{"compound": "amorphous-SiO₂/mostly crystalline HfO₂ interface with an oxide layer of P and Pr in a 75:25 ratio", "method": "r2SCAN with HSE06's opening", "remark": "a learned potential made the glass; 4f levels left out", "theoretical electronic band gap of the slab model [eV]": 4.774}
{"compound": "PdGa₅ on ZnO(000-1)", "method": "DFT (r2SCAN)", "interface energy E_int [J m-2]": 0.65}
{"compound": "GdSb(100) [Fm-3m] on top of Sr₂Nb₂O₇(010) [Cmc2₁]", "method": "r2SCAN+rVV10 with HSE06 band edges", "remark": "this method failed a lab check: a barrier's change between two metals on one substrate; 4f levels left out", "Schottky barrier to the conduction band [eV]": 0.19, "Schottky barrier to the valence band [eV]": 3.86}
{"compound": "HfSeS on PdSe2", "method": "r2SCAN+rVV10 with HSE06 band edges", "electron barrier from PdSe₂ into HfSeS [eV]": -0.974}
{"compound": "MoO₂(001) [P4₂/mnm] on an YN(100) [Fm-3m] substrate", "method": "r2SCAN+rVV10", "remark": "this method failed a lab check: work of separation", "W_sep [J m-2]": 2.13}
{"compound": "I-42d CuGaSe2(101) on I-42d ZnSiAs2(101), fit 2", "method": "r2SCAN+rVV10", "W_sep [J m-2]": 0.81, "shortest interfacial contact distance [Å]": 2.39, "interfacial dipole [eV]": -0.16}
{"compound": "P-3m1 PtSe2(0001) on F-43m AlSb(110)", "method": "r2SCAN+rVV10", "remark": "this method failed a lab check: work of separation", "W_sep [J m-2]": 0.11}
{"compound": "W(111) [Pm-3n] on a LaB₆(111) [Pm-3m] substrate", "method": "r2SCAN+rVV10", "W_sep [J m-2]": 3.27, "shortest interfacial contact distance [Å]": 2.13, "junction contact potential [eV]": 0.74}
{"compound": "MoS₂ monolayer on a NbSe₂ electrode", "method": "r2SCAN+rVV10", "ideal work of separation (unrelaxed) [J m-2]": 0.306, "interfacial separation d_int [Å]": 3.346, "contact work function [eV]": 5.791, "vacuum level shift on adding the 2D layer [eV]": -0.157}
{"compound": "MoSSe monolayer (S side down) on a Mo(110) electrode", "method": "r2SCAN+rVV10", "ideal work of separation (unrelaxed) [J m-2]": 1.992, "interfacial separation d_int [Å]": 2.21, "contact work function [eV]": 4.675, "vacuum level shift on adding the 2D layer [eV]": -0.425}
{"compound": "P63/mmc NiSb(10-11) on Pm-3m Ti3AlC(100)", "method": "r2SCAN+rVV10", "W_sep [J m-2]": 3.38, "shortest interfacial contact distance [Å]": 2.35, "junction contact potential [eV]": 0.60}
{"compound": "P4/nmm BiOF(001) on I-4 Cu2ZnGeTe4(001)", "method": "r2SCAN+rVV10 with HSE06 band edges", "hole barrier from BiOF into Cu₂ZnGeTe₄ [eV]": -2.80}
{"compound": "TlBiS₂(0001) [R-3m]/HfO₂(101) [P4₂/nmc] heterojunction", "method": "r2SCAN+rVV10 with HSE06 band edges", "hole barrier from TlBiS₂ into HfO₂ [eV]": 3.59}
{"compound": "CoSi₂(110) [Fm-3m] on a BiGaO₃(001) [Pcca] substrate", "method": "r2SCAN+rVV10", "shortest interfacial contact distance [Å]": 1.69, "interfacial dipole [eV]": 0.08}
{"compound": "LiZn(100) [Fd-3m] on an InGaSb₂(100) [P-4m2] [zincblende (110)] substrate", "method": "r2SCAN+rVV10", "shortest interfacial contact distance [Å]": 2.48, "interfacial dipole [eV]": -1.03}
{"compound": "Ga₂AsP(100) [P-4m2] [zincblende (110)]/CuBr(110) [F-43m] heterojunction", "method": "r2SCAN+rVV10 with dielectric-dependent hybrid r2SCAN band edges", "remark": "not checked against measurements", "hole barrier from Ga₂AsP into CuBr [eV]": 0.65, "electron barrier from CuBr into Ga₂AsP [eV]": -0.19}
{"compound": "InP(110) [F-43m]/CdSnAs₂(110) [I-42d] heterojunction", "method": "r2SCAN+rVV10 with dielectric-dependent hybrid r2SCAN band edges", "remark": "not checked against measurements", "hole barrier from InP into CdSnAs₂ [eV]": -0.54, "electron barrier from CdSnAs₂ into InP [eV]": 0.81}
{"compound": "PbS(100) [Fm-3m] on a CdAs₂O₆(10-12) [P-31m] substrate", "method": "r2SCAN+rVV10", "W_sep [J m-2]": 0.59, "shortest interfacial contact distance [Å]": 2.41, "interfacial dipole [eV]": -1.17}
{"compound": "Ge in place of Si at the interface of ZrSi2(010) on Si(001)", "system": "1.69×10¹⁴ per cm²", "method": "hybrid DFT (HSE06)", "remark": "an idealized interface; the same calculation in r2SCAN failed its lab check", "electron injection barrier at the contact [eV]": 0.37, "ΦBp [eV]": 0.78}
{"compound": "LaLu₀.₅Y₀.₅O₃/Ba₀.₅Pb₀.₅HfO₃ heterojunction (substrate: LaLu₀.₅Y₀.₅O₃(001))", "method": "a dielectric-dependent hybrid with spin–orbit coupling", "remark": "this method failed a lab check: barrier for electrons", "electron barrier from LaLu₀.₅Y₀.₅O₃ into Ba₀.₅Pb₀.₅HfO₃ [eV]": -2.090}
{"compound": "Os(0001) on top of ζ-Fe2N-structured Mo₂C(111)", "method": "r2SCAN+rVV10", "W_sep [J m-2]": 4.20, "work of adhesion (limited to the metal's work of cohesion) [J m-2]": 4.20, "Young contact angle θY [degrees]": 81, "equilibrium interface separation deq [Å]": 1.76}
{"compound": "ZrPtGe(001) [Pnma] on a Ge(111) [Fd-3m] substrate", "method": "r2SCAN+rVV10", "remark": "this method failed a lab check: work of separation", "W_sep [J m-2]": 2.50}
{"compound": "Ca2In on ZnO(0001)", "method": "r2SCAN with HSE06 band edges", "remark": "this method failed its lab check", "Schottky barrier to the conduction band [eV]": -0.23, "Schottky barrier to the valence band [eV]": 2.73}
{"compound": "amorphous Lu0.7Y0.3O1.5 on GaN", "method": "DFT (r2SCAN)", "remark": "a learned potential made the glass", "mass density of the insulator [g/cm³]": 8.020, "ε_inf (insulator)": 3.738}
{"compound": "TiSb₂(110) [I4/mcm] on a BaCu₂O₂(100) [I4₁/amd] substrate", "method": "r2SCAN+rVV10", "remark": "this method failed a lab check: work of separation", "W_sep [J m-2]": 1.11}
{"compound": "Ru in place of Ni at the interface of NiSi(010) on Si(001)", "system": "0.84×10¹⁴ per cm²", "method": "DFT (r2SCAN)", "remark": "an idealized interface; this method failed its lab check", "segregation energy E_seg from the NiSi interior [eV]": -0.33, "dopant-induced shift of the electron Schottky barrier [eV]": 0.06}
{"compound": "TiNiSn(110) [F-43m] on a ZnTe(110) [F-43m] substrate", "method": "r2SCAN+rVV10", "W_sep [J m-2]": 2.01, "shortest interfacial contact distance [Å]": 2.53, "interfacial dipole [eV]": 0.19}
{"compound": "Mo₂C on InAs(100)", "method": "DFT (r2SCAN)", "interface energy E_int [J m-2]": 1.30}
{"compound": "Ti(0001) [P6₃/mmc] on an IrF₃(0001) [R-3c] substrate", "method": "r2SCAN+rVV10", "remark": "this method failed a lab check: work of separation", "W_sep [J m-2]": 9.10}
{"compound": "Be(0001) on top of fluorite-structured SrF₂(111)", "method": "r2SCAN+rVV10 with HSE06 band edges", "Schottky barrier to the conduction band [eV]": 3.73}
{"compound": "AgAlTe₂(110) [I-42d]/PbSe(110) [Fm-3m] heterojunction", "method": "r2SCAN+rVV10 with HSE06 band edges", "hole barrier from AgAlTe₂ into PbSe [eV]": -0.21}
{"compound": "LiPb(11-20) [R-3m] on top of CdZnTe₂(112) [P-4m2] [zincblende (110)]", "method": "r2SCAN+rVV10 with HSE06 band edges", "remark": "this method failed a lab check: a barrier's change between two metals on one substrate", "Schottky barrier to the conduction band [eV]": 0.70, "Schottky barrier to the valence band [eV]": 0.83}